DFT results

Formula	System	Theory	Remark	Quadrupole coupling C_Q of ¹¹⁵In [MHz]	Field-gradient asymmetry η
amorphous InGaZnO4 quenched at 270 K/ps	In atom (neighbours O at 2.04, 2.08, 2.08 and 2.09 Å; nearest metal In at 3.12 Å; 2.55 Å from the defect) at interstitial H (charge +1; as a hydroxyl; nearest metals Zn at 2.4 Å, In at 2.6 Å, Ga at 2.6 Å, In at 2.8 Å and In at 2.9 Å)	HSE06 on r2SCAN geometries	such values missed their lab check, which had only other elements; a learned potential made the glass	-271	0.49